Ti6PdCd (Pm-3) by PBEsol (remark: without LO-TO splitting) → highest Γ-point phonon frequency 292 cm-1
InAl4N2P3 (R3m) by PET-OMat-S (machine-learned potential) (remark: without LO-TO splitting) → highest Γ-point phonon frequency 708 cm-1
Li2Sr2BrCl5 (P1) by MACE-MPA-0 (machine-learned potential) (remark: without LO-TO splitting) → highest Γ-point phonon frequency 296 cm-1
cubic double perovskite strontium aluminum tantalate, (110)-plane biaxial strain: +3% by r2SCAN (remark: without LO-TO splitting) → highest Γ-point phonon frequency 823 cm-1
SrAu2Te2 (I4/mmm) by PBEsol (remark: without LO-TO splitting) → highest Γ-point phonon frequency 129 cm-1
CuScSrTe₃ (Cmcm) by PBEsol (remark: without LO-TO splitting) → highest Γ-point phonon frequency 221 cm-1
Zn₂Pb₂S₃Te (Pm) by PBEsol (remark: without LO-TO splitting) → highest Γ-point phonon frequency 331 cm-1
CaGa3 (Pm-3m) by HSE06 (remark: without LO-TO splitting) → highest Γ-point phonon frequency 228 cm-1
SnBiF5 (C2/c) by SevenNet-0 (machine-learned potential) (remark: without LO-TO splitting) → highest Γ-point phonon frequency 469 cm-1
AlRu₂Nb (Fm3̄m) by PET-MAD-S 1.6 (machine-learned potential) (remark: without LO-TO splitting) → highest Γ-point phonon frequency 291 cm-1
CrTi₂ (Cmcm) by SevenNet-l3i5 (machine-learned potential) (remark: without LO-TO splitting) → highest Γ-point phonon frequency 253 cm-1
Ga₃InTe₃S (P3m1), (0001)-plane biaxial strain: +2% by PET-OMAD-S+D3(BJ) (machine-learned potential) (remark: without LO-TO splitting) → highest Γ-point phonon frequency 284 cm-1